Computed values

tetragonal Na₂GaBO₄ [I-4, tetragonal], no spin by r2SCAN meta-GGA -> density 3.74 g cm⁻³, cohesive energy of the solid 5.02 eV per atom
ZrTiN [Pmmn] by r2SCAN meta-GGA -> density 5.86 g cm⁻³, energy above the convex hull of competing phases 73 meV/atom, cohesive energy of the solid 6.40 eV per atom, Fermi-level density of states 0.61 per eV per atom
hexagonal GdNi₃ZnB [P6/mmm, hexagonal] by r2SCAN meta-GGA -> density 8.82 g cm⁻³, energy above the convex hull of competing phases -56 meV/atom, cohesive energy of the solid 4.77 eV per atom, Fermi-level density of states 0.35 per eV per atom
Al4SbAs3 [P-43m] by DFT (PBEsol) -> density 3.88 g cm⁻³, energy above the convex hull of competing phases 26 meV/atom
orthorhombic V₂IrB₂ [Pnnm, orthorhombic] by r2SCAN meta-GGA -> density 10.36 g cm⁻³, energy above the convex hull of competing phases 48 meV/atom, cohesive energy of the solid 6.50 eV per atom, Fermi-level density of states 0.50 per eV per atom
orthorhombic KCuMg₂₈Al₂O₃₂ [Cmmm, orthorhombic], no spin by r²SCANh -> density 3.72 g cm⁻³
cubic YTa₃N₆ [Ia-3, cubic] by DFT (PBEsol) -> density 9.71 g cm⁻³, energy above the convex hull of competing phases 72 meV/atom, Fermi-level density of states 0.02 per eV per atom
monoclinic FePd₂Pt₂ [C2/m, monoclinic] by r2SCAN meta-GGA -> density 14.92 g cm⁻³, energy above the convex hull of competing phases 42 meV/atom, cohesive energy of the solid 5.02 eV per atom, Fermi-level density of states 0.90 per eV per atom
triclinic Sr₅Mo₂N₇ [P-1, triclinic] by r2SCAN meta-GGA -> density 4.84 g cm⁻³, energy above the convex hull of competing phases -12 meV/atom, cohesive energy of the solid 4.95 eV per atom
triclinic CuZn₃InS₅ [P1, triclinic] by r2SCAN meta-GGA -> density 4.39 g cm⁻³, energy above the convex hull of competing phases 11 meV/atom, cohesive energy of the solid 3.38 eV per atom
Ba2ZnWO6 [Fm-3m] by r2SCAN meta-GGA -> density 7.66 g cm⁻³, energy above the convex hull of competing phases -18 meV/atom, cohesive energy of the solid 5.74 eV per atom
monoclinic Zr₂CuGa₃ [Cm, monoclinic] by r²SCAN+rVV10 -> density 7.57 g cm⁻³, energy above the convex hull of competing phases -7 meV/atom, cohesive energy of the solid 4.81 eV per atom, Fermi-level density of states 0.33 per eV per atom
orthorhombic Gd₃Pd₄Si₄ [Immm, orthorhombic] by r²SCAN+rVV10 -> density 8.51 g cm⁻³, energy above the convex hull of competing phases 41 meV/atom, cohesive energy of the solid 5.48 eV per atom, Fermi-level density of states 0.55 per eV per atom
YNiB4 [I4/mmm] by r²SCAN+rVV10 -> density 5.31 g cm⁻³, energy above the convex hull of competing phases -31 meV/atom, cohesive energy of the solid 6.38 eV per atom, Fermi-level density of states 0.28 per eV per atom
tetragonal CaTlBi₂ [P4/mmm, tetragonal] by r2SCAN meta-GGA -> density 9.04 g cm⁻³, energy above the convex hull of competing phases 38 meV/atom, cohesive energy of the solid 2.62 eV per atom, Fermi-level density of states 0.36 per eV per atom
GdZnGa [P63/mmc] by r2SCAN meta-GGA -> density 7.92 g cm⁻³, energy above the convex hull of competing phases 19 meV/atom, cohesive energy of the solid 3.39 eV per atom, Fermi-level density of states 0.52 per eV per atom
cubic MgSc₂O₄ [Fd-3m, cubic] by r2SCAN meta-GGA -> density 3.54 g cm⁻³, energy above the convex hull of competing phases 45 meV/atom, cohesive energy of the solid 6.58 eV per atom
Ba2NiWO6 [Fm-3m] by r2SCAN meta-GGA -> density 7.75 g cm⁻³, energy above the convex hull of competing phases -30 meV/atom, cohesive energy of the solid 6.00 eV per atom
rhombohedral Sr₇Nb₆O₂₁ [R-3, rhombohedral] by r2SCAN meta-GGA -> density 5.54 g cm⁻³, energy above the convex hull of competing phases -2 meV/atom, cohesive energy of the solid 6.44 eV per atom, Fermi-level density of states 0.12 per eV per atom
orthorhombic MnFe₄Ge [Cmmm, orthorhombic] by r2SCAN meta-GGA -> density 7.91 g cm⁻³, energy above the convex hull of competing phases 94 meV/atom, cohesive energy of the solid 4.29 eV per atom, Fermi-level density of states 0.71 per eV per atom
orthorhombic LiCoN [Pmma, orthorhombic] by r2SCAN meta-GGA -> density 4.14 g cm⁻³, energy above the convex hull of competing phases 88 meV/atom, cohesive energy of the solid 3.88 eV per atom, Fermi-level density of states 0.10 per eV per atom
PrFe2GeC [Cmcm] by r2SCAN meta-GGA -> density 7.22 g cm⁻³, energy above the convex hull of competing phases 95 meV/atom, Fermi-level density of states 0.29 per eV per atom
triclinic La₄MgMo₂O₁₂ [P-1, triclinic] by r²SCAN+U -> density 6.17 g cm⁻³, energy above the convex hull of competing phases 47 meV/atom
tetragonal Sr₃Co₂O₄Cl₂ [I4/mmm, tetragonal] by r2SCAN meta-GGA -> density 4.80 g cm⁻³, energy above the convex hull of competing phases 44 meV/atom, cohesive energy of the solid 4.90 eV per atom
cubic Ca₆Sn₂NF [Fm-3m, cubic] by r2SCAN meta-GGA -> density 3.63 g cm⁻³, energy above the convex hull of competing phases -46 meV/atom, cohesive energy of the solid 3.91 eV per atom
hexagonal ThCu₂Ga₃ [P6/mmm, hexagonal] by r2SCAN meta-GGA -> density 9.31 g cm⁻³, energy above the convex hull of competing phases 60 meV/atom, cohesive energy of the solid 4.11 eV per atom, Fermi-level density of states 0.38 per eV per atom
CdSiAsP [I212121] by r2SCAN meta-GGA -> density 4.55 g cm⁻³, energy above the convex hull of competing phases 6 meV/atom, cohesive energy of the solid 3.24 eV per atom
Zr3Ga [I-4], no spin by r2SCAN meta-GGA -> density 6.67 g cm⁻³, cohesive energy of the solid 5.33 eV per atom, Fermi-level density of states 0.97 per eV per atom
rhombohedral Ti₃Ru₄Si [R-3m, rhombohedral] by r2SCAN meta-GGA -> density 8.63 g cm⁻³, energy above the convex hull of competing phases 13 meV/atom, cohesive energy of the solid 6.38 eV per atom, Fermi-level density of states 0.05 per eV per atom
tetragonal TiPt₅Si [P4/mmm, tetragonal] by r2SCAN meta-GGA -> density 16.40 g cm⁻³, energy above the convex hull of competing phases -29 meV/atom, cohesive energy of the solid 6.29 eV per atom, Fermi-level density of states 0.20 per eV per atom
rhombohedral Cd₃In₂Se₆ [R3, rhombohedral] by r2SCAN meta-GGA -> density 5.32 g cm⁻³, energy above the convex hull of competing phases 20 meV/atom, cohesive energy of the solid 2.84 eV per atom
triclinic Hf₁₄ZrTaO₃₂ [P1, triclinic] by r2SCAN meta-GGA -> density 9.86 g cm⁻³, energy above the convex hull of competing phases 15 meV/atom, cohesive energy of the solid 7.76 eV per atom